Computed values

| crystal | symmetry | case | functional | remark | result | expt. |
|---|---|---|---|---|---|---|
| CSi5 | R32 | - | vdW-DF-cx | doubtful: it includes the strain energy of another functional's geometry | energy of formation 0.2 eV/atom | - |
| ordered Cs0.5Rb0.25K0.25CdP | C2/m | (010) plane strained biaxially by -1% | DFT-r2SCAN | - | mean electron mass 0.08 m_e | - |
| C2H18HgN2O12S2 | P-1 | pressurized to 1 GPa | HSE06+D3(BJ) | - | mean electron mass 1.29 m_e | - |
| ordered ZnSi0.75Ge0.25O3 | P-1 | - | GLLB-SC | - | computed smallest direct gap 5.545 eV | - |
| In2O3 | C2/m | at 15 GPa | B3PW91 | - | computed smallest direct gap 2.934 eV | In2O3 (cubic, Ia-3) at ambient pressure: band gap = 2.8 eV (direct) |
| tetragonal perovskite KNbO3 | - | - | SCAN+rVV10 | - | computed band gap 2.0 eV | - |
| Ga3In2N4Sb | Cm | - | MACE-MPA-0 (machine-learned potential) | - | shear modulus (Hill average) 40.61 GPa; Young's modulus (Hill average) 106.4 GPa; Poisson's ratio (Hill average) 0.310; longitudinal speed of sound in a polycrystal 4.795 km/s; transverse speed of sound in a polycrystal 2.517 km/s; elastic Debye temperature 332.8 K | - |
| N8Pb3Si3 | P-6 | (0001) plane strained biaxially by +0.8% | DFT-PBEsol | - | energy relative to the unstrained cell 1.098 meV/atom; mean in-plane stress, positive in tension 1.779 GPa | - |
| ClNZr | P4/nmm | - | HSE06+BSE | - | binding energy of the lowest direct exciton 0.475 eV; refractive index at 589 nm with excitons 2.584 | - |
| Pd3SeS3Te2 | P3m1 | on the lattice of Pt3SeS3Te2 | DFT (LDA) | - | computed band gap 0.0 eV | - |
| Sc6FeZn5 | Immm | - | DFT-PBEsol | - | volume 17 Å³/atom | - |
| ordered Sc4.5Al1.5N | P-3m1 | (0001) plane strained biaxially by +3% | DFT-HSE06 | - | density of states within about 0.4 eV of the Fermi level 0.674 states/eV per atom | - |